crystal, space group, case, measured, functional, remark, result
C4H4As8, P21/c, at 6 GPa, -, r2SCAN+D3(BJ), -, maximum first-shell bond length around arsenic 2.721 Å; relative volume change -19.41 %
SrZrNi2Sb2, R3m, -, -, revTPSS, -, theoretical energy gap 0.0 eV
Ag, Im-3m, at 7.5 GPa, -, LDA, -, mean density of states in a window of roughly ±0.2 eV centred on EF 0.259 states/eV per atom; average electron speed at the Fermi level 14.28 10⁵ m/s
AlBiS2, P2/c, -, -, PET-OMAD-S (machine-learned potential), -, E_form -0.8 eV atom⁻¹
zirconium (Zr), Fm-3m, -, "Zr (α, P63/mmc): density = 6.5 g/cm³", PBEsol, -, density 6.816 g/cm^3; mean nearest-neighbor separation 3.156 Å; unit cell dimension a 4.463 Å; average distance from the Zr site to its 12 nearest neighbors 3.156 Å
CdTe2O5, C2/c, -, -, PBEsol, -, E_form -1.1 eV atom⁻¹
FeIr2Al4, I4/mmm, -, -, r2SCAN, -, bulk modulus B 192 GPa
ScMnAsO, P4/nmm, parallel spin alignment, -, r2SCAN, -, maximum site-projected spin moment 2.140 μB
Co2Pd7, P-31m, -, -, MACE-MPA-0 (machine-learned potential), -, arithmetic mean of the Voigt and Reuss shear moduli 60.07 GPa; E_VRH 160.7 GPa; elastic stiffness c11 260.0 GPa; elastic stiffness c12 129.3 GPa; elastic stiffness c13 100.8 GPa; elastic stiffness c33 302.3 GPa
Co3AuN, P-4m2, -, -, PBEsol+DMFT, not the ground state, theoretical energy gap 0.0 eV
C4H12F4O2Se2Sn2, P-1, -, -, r2SCAN+D3(BJ), -, atomic volume 12 A^3/atom
K2CuCoH6, P-3m1, -, -, PBEsol+DMFT, -, long-time d-shell moment in the paramagnet (maximum over sites) 0.042 μB; max. instantaneous d moment 1.206 μB
Mg2ZrTiPt4Bi4, I-4, -, -, SevenNet-l3i5 (machine-learned potential), -, atomic volume 23 A^3/atom
TaMo2B2, P4/mbm, ε_biax = +0.8% in the (001) plane, -, PBEsol, -, atomic volume 12 A^3/atom
carbon disulfide (CS2), P42/mnm, at a pressure of 2 GPa, -, HLE16, doubtful, electron band mass 2.12 mₑ
rosiaite (lead metaantimonate), -, ε_biax = -4.5% in the (0001) plane, -, r2SCAN, -, ε⊥ (normal to the (0001) plane) 5.304 %
BaZn2As2, P-3m1, "+2% biaxial strain in the (0001) plane, other dimensions held", -, PBEsol, -, energy relative to the unstrained structure 6.965 meV/atom; direction-averaged in-plane stress σip (positive for tension) 2.420 GPa
Ag7Cu3, C2/m, -, -, PBEsol, -, mean density of states in a window of roughly ±0.2 eV centred on EF 0.264 states/eV per atom
Hf2TiO5, Cmc21, -, -, HSE06, -, maximum site-projected spin moment 1.395 μB
FePtNi2, P4/mmm, -, -, PBEsol+SOC, -, theoretical energy gap 0.0 eV
RbAlS2, Ama2, -, -, HSE06, -, strong-absorption edge at α = 10 × 10⁴ cm⁻¹ 5.465 eV; reflectance at 589 nm 8.462 %; n at 589 nm 1.820; k at 589 nm 0.000; n at 193 nm 2.569; k at 193 nm 0.416
MgCrF5, C2/c, -, -, MACE-MPA-0 (machine-learned potential), -, atomic volume 13 A^3/atom
C14H24Pb2, C2/m, -, -, HSE06+D3, -, atomic volume 11 A^3/atom
Pd4Ni3Ga, I4/mmm, -, -, MACE-MPA-0 (machine-learned potential), without LO-TO splitting, highest-frequency Γ mode without LO–TO splitting 220 cm-1